Within r²SCAN+rVV10, the etch step (*Si)2SiCl2 + Cl(g) → (*Si)SiCl3 + *Si• (Cl• breaking the Si-Si back bond; once the site has reacted with 1 HCl) on (2×1)-reconstructed Si(100) carrying one H on every dimer atom (periodic surface cell, 1.18 nm² in area) (remark: the radical is already chemically bound; without the halogen atom's spin-orbit coupling) is found to have a zero-point correction to the adsorption energy before reaction of 0.01 eV.